Computed values

Compound, Symmetry, Theory, Bulk elastic modulus [GPa]
MnFeCo₃Ni₂Pd, "P1̄, no. 2", MACE-MPA-0 (machine-learned potential), 180